Simulation summary

crystal	space group	method	calculated E_gap [eV]
CdHg3TeSSe2	Amm2, #38	MGGAC	0.20